First-principles data

GGA-PBEsol run on Ca2Ge3O8 [C2/m] finished: formation energy = -2.27 eV/atom
vdW-DF-C09 run on massicot (plumbous oxide) (remark: doubtful: it includes the strain energy of another functional's geometry) finished: formation energy = -1.19 eV/atom; vs lab value: formation enthalpy = -215.33 kJ/mol (β, yellow, orthorhombic, 298.15 K)